Calculated properties

1. amorphous phase of GeO<sub>2</sub>, one HF molecule: rev-vdW-DF2 on r2SCAN+rVV10 geometries (remark: not checked against measurements; a learned potential made the glass; in some cells a lower path may be missing, or the gas reacts beyond the saddle, or one of the path's saddles is unconfirmed, so the barrier may be too low) barrier to permeation (highest point of the easiest path through the glass, relative to the free gas, median over 5 cells) -0.02 eV, barrier to diffusion (highest point of the easiest path through the glass, relative to the lowest site, median over 5 cells) 0.60 eV
2. organosilicate glass (SiCOH) with one methyl group to each Si (modelled as Si22C22O33H66), one NO molecule, at one cell's bottleneck, centred 1.68 Å from the nearest atom of the undisturbed glass, closest contact O to H 2.50 Å: PBE0-D3(BJ) on r2SCAN+rVV10 geometries (remark: not checked against measurements; the glass is a bond-switching model; the search can miss sites where the gas takes an electron or reacts; what the saddle joins is unconfirmed; one of the path's saddles is unconfirmed, so the barrier may be too low; a lower path may be missing; the top is approximate, as no saddle converged) barrier to permeation (highest point of the easiest path through the glass, relative to the free gas) 0.12 eV, barrier to diffusion (highest point of the easiest path through the glass, relative to the lowest site) 0.34 eV
3. amorphous phase of TiSi<sub>2</sub>O<sub>6</sub>, one He atom, at one cell's bottleneck, in a ring of 1 Ti, 7 Si and 8 O atoms, centred 1.73 Å from the nearest atom of the undisturbed glass, closest contact He to O 2.40 Å: r2SCAN on r2SCAN+rVV10 geometries (remark: not checked against measurements; a learned potential made the glass) barrier to permeation (highest point of the easiest path through the glass, relative to the free gas) 0.28 eV, barrier to diffusion (highest point of the easiest path through the glass, relative to the lowest site) 0.28 eV
4. amorphous phase of Y<sub>2</sub>Si<sub>2</sub>O<sub>7</sub>, one Kr atom, at one cell's bottleneck, in a ring of 4 Y, 1 Si and 5 O atoms, centred 1.51 Å from the nearest atom of the undisturbed glass, closest contact Kr to O 2.53 Å: r2SCAN+rVV10 (remark: not checked against measurements; a learned potential made the glass; bonds of the glass change; counted from a lower form of the glass; a lower path may be missing) barrier to permeation (highest point of the easiest path through the glass, relative to the free gas) 4.64 eV, barrier to diffusion (highest point of the easiest path through the glass, relative to the lowest site) 3.58 eV, zero-point correction to the barrier to permeation 0.02 eV
5. amorphous silicon nitride with excess silicon and 13 at.% incorporated H (SiN:H, simulated as Si<sub>52</sub>N<sub>56</sub>H<sub>16</sub>), one H2 molecule: PBE0-D3(BJ) on r2SCAN+rVV10 geometries (remark: not checked against measurements; the glass is a bond-switching model; in some cells what the saddle joins is unconfirmed, or a lower path may be missing, or the top is approximate, as no saddle converged) barrier to permeation (highest point of the easiest path through the glass, relative to the free gas, median over 5 cells) 1.43 eV, barrier to diffusion (highest point of the easiest path through the glass, relative to the lowest site, median over 5 cells) 1.48 eV
6. amorphous phase of Na<sub>2</sub>Si<sub>2</sub>O<sub>5</sub>, one N2 molecule: rev-vdW-DF2 on r2SCAN+rVV10 geometries (remark: not checked against measurements; a learned potential made the glass; in some cells a lower path may be missing, or what the saddle joins is unconfirmed, or the barrier is only a lower bound for its path, or one of the path's saddles is unconfirmed, so the barrier may be too low) barrier to permeation (highest point of the easiest path through the glass, relative to the free gas, median over 5 cells) 1.53 eV, barrier to diffusion (highest point of the easiest path through the glass, relative to the lowest site, median over 5 cells) 1.51 eV
7. normal-density amorphous SiO<sub>2</sub> generated by bond switching, one Cl2 molecule, at one cell's bottleneck, in a ring of 8 Si and 8 O atoms, centred 2.08 Å from the nearest atom of the undisturbed glass, closest contact Cl to O 2.68 Å: rev-vdW-DF2 on r2SCAN+rVV10 geometries (remark: not checked against measurements; the glass is a bond-switching model) barrier to permeation (highest point of the easiest path through the glass, relative to the free gas) 1.61 eV, barrier to diffusion (highest point of the easiest path through the glass, relative to the lowest site) 2.01 eV
8. amorphous phase of Ga<sub>2</sub>O<sub>3</sub>, one triplet O2 molecule, at one cell's bottleneck, in a ring of 6 Ga and 6 O atoms, centred 1.56 Å from the nearest atom of the undisturbed glass, closest contact O to O 2.32 Å: r2SCAN+rVV10 (remark: not checked against measurements; a learned potential made the glass; bonds of the glass change; the search can miss sites where the gas takes an electron or reacts) barrier to permeation (highest point of the easiest path through the glass, relative to the free gas) 2.98 eV, barrier to diffusion (highest point of the easiest path through the glass, relative to the lowest site) 2.41 eV, zero-point correction to the barrier to permeation 0.05 eV
9. amorphous phase of CaMgSi<sub>2</sub>O<sub>6</sub>, one triplet O2 molecule, at one cell's bottleneck, in a ring of 2 Ca, 4 Si and 6 O atoms, centred 1.47 Å from the nearest atom of the undisturbed glass, closest contact O to O 2.34 Å: PBE0-D3(BJ) on r2SCAN+rVV10 geometries (remark: not checked against measurements; a learned potential made the glass; bonds of the glass change; the search can miss sites where the gas takes an electron or reacts) barrier to permeation (highest point of the easiest path through the glass, relative to the free gas) 1.87 eV, barrier to diffusion (highest point of the easiest path through the glass, relative to the lowest site) 1.37 eV
10. amorphous phase of GeS<sub>2</sub>, one CH4 molecule, at one cell's bottleneck, in a ring of 12 Ge and 12 S atoms, centred 2.61 Å from the nearest atom of the undisturbed glass, closest contact H to S 2.55 Å: r2SCAN+rVV10 (remark: not checked against measurements; a learned potential made the glass) barrier to permeation (highest point of the easiest path through the glass, relative to the free gas) 0.27 eV, barrier to diffusion (highest point of the easiest path through the glass, relative to the lowest site) 0.60 eV, zero-point correction to the barrier to permeation 0.06 eV
11. amorphous GeSe2, one HCl molecule, at one cell's bottleneck, centred 1.69 Å from the nearest atom of the undisturbed glass, closest contact H to Se 2.20 Å: rev-vdW-DF2 on r2SCAN+rVV10 geometries (remark: not checked against measurements; a learned potential made the glass; the gas only turns or shifts at the saddle; the barrier is only a lower bound for its path; a lower path may be missing; the top is approximate, as no saddle converged) barrier to permeation (highest point of the easiest path through the glass, relative to the free gas) 0.66 eV
12. amorphous phase of La<sub>2</sub>Si<sub>2</sub>O<sub>7</sub>, one triplet O2 molecule, at one supercell's bottleneck, with a closest O–O contact of 2.45 Å and its centre 1.75 Å from the nearest atom of the empty host: r2SCAN on r2SCAN+rVV10 geometries (remark: not checked against measurements; a learned potential made the glass; bonds of the glass change; the search can miss sites where the gas takes an electron or reacts; the barrier is only a lower bound for its path; a lower path may be missing) barrier to permeation (highest point of the easiest path through the glass, relative to the free gas) 1.83 eV, barrier to diffusion (highest point of the easiest path through the glass, relative to the lowest site) 1.80 eV
13. amorphous phase of LaAlO<sub>3</sub>, one N2 molecule, at one cell's bottleneck, in a ring of 5 Al and 5 O atoms, centred 1.68 Å from the nearest atom of the undisturbed glass, closest contact N to O 2.39 Å: rev-vdW-DF2 on r2SCAN+rVV10 geometries (remark: not checked against measurements; a learned potential made the glass; bonds of the glass change) barrier to permeation (highest point of the easiest path through the glass, relative to the free gas) 2.55 eV, barrier to diffusion (highest point of the easiest path through the glass, relative to the lowest site) 1.93 eV
14. porous carbon-doped oxide (SiCOH) with a methyl-to-silicon ratio of 2:3 (Si<sub>27</sub>C<sub>18</sub>O<sub>45</sub>H<sub>54</sub> supercell), one NO molecule, at the migration bottleneck of one glass model, centred 3.03 Å from the nearest atom before gas insertion, tightest contact 2.99 Å from guest O to host H: r2SCAN+rVV10 (remark: not checked against measurements; the glass is a bond-switching model; the search can miss sites where the gas takes an electron or reacts; a lower path may be missing; the top is approximate, as no saddle converged) barrier to permeation (highest point of the easiest path through the glass, relative to the free gas) -0.12 eV, barrier to diffusion (highest point of the easiest path through the glass, relative to the lowest site) 0.12 eV, zero-point correction to the barrier to permeation 0.01 eV
15. amorphous MgSiO3, one Ne atom, at one cell's bottleneck, in a ring of 3 Mg, 3 Si and 6 O atoms, centred 1.63 Å from the nearest atom of the undisturbed glass, closest contact Ne to O 2.33 Å: rev-vdW-DF2 on r2SCAN+rVV10 geometries (remark: not checked against measurements; a learned potential made the glass; bonds of the glass change) barrier to permeation (highest point of the easiest path through the glass, relative to the free gas) 1.89 eV, barrier to diffusion (highest point of the easiest path through the glass, relative to the lowest site) 1.64 eV
16. amorphous Si<sub>44</sub>O<sub>66</sub> (SiOₓ, x = 1.5), one Ar atom, at one cell's bottleneck, in a ring of 10 Si and 9 O atoms, centred 2.53 Å from the nearest atom of the undisturbed glass, closest contact Ar to O 2.73 Å: rev-vdW-DF2 on r2SCAN+rVV10 geometries (remark: not checked against measurements; the glass is a bond-switching model) barrier to permeation (highest point of the easiest path through the glass, relative to the free gas) 0.38 eV, barrier to diffusion (highest point of the easiest path through the glass, relative to the lowest site) 0.58 eV